- B1 titanium monocarbide, conduction electrons: HSE06+SOC Seebeck coefficient at 300 K (doping 1e+18 per cm³) -3 μV/K, Seebeck coefficient at 300 K (doping 1e+19 per cm³) -3 μV/K, Seebeck coefficient at 300 K (doping 1e+20 per cm³) -3 μV/K, Seebeck coefficient at 300 K (doping 1e+21 per cm³) -3 μV/K
- barium tungstate-II, conduction electrons: r²SCAN+SOC (remark: The electrons are so heavy that they may hop rather than move in bands, which the calculation assumes) Seebeck coefficient at 300 K (doping 1e+18 per cm³) -692 μV/K, Seebeck coefficient at 300 K (doping 1e+19 per cm³) -493 μV/K, Seebeck coefficient at 300 K (doping 1e+20 per cm³) -295 μV/K, Seebeck coefficient at 300 K (doping 1e+21 per cm³) -92 μV/K
- monoclinic barium hexafluorozirconate (P21/c), conduction electrons: r²SCAN+SOC (remark: The electrons are so heavy that they may hop rather than move in bands, which the calculation assumes) Seebeck coefficient at 300 K (doping 1e+18 per cm³) -705 μV/K, Seebeck coefficient at 300 K (doping 1e+19 per cm³) -507 μV/K, Seebeck coefficient at 300 K (doping 1e+20 per cm³) -310 μV/K, Seebeck coefficient at 300 K (doping 1e+21 per cm³) -125 μV/K
- elpasolite Rb2NaYF6, hole transport: r²SCAN+SOC (remark: The holes are so heavy that they may hop rather than move in bands, which the calculation assumes) Seebeck coefficient at 300 K (doping 1e+18 per cm³) 834 μV/K, Seebeck coefficient at 300 K (doping 1e+19 per cm³) 636 μV/K, Seebeck coefficient at 300 K (doping 1e+20 per cm³) 437 μV/K, Seebeck coefficient at 300 K (doping 1e+21 per cm³) 237 μV/K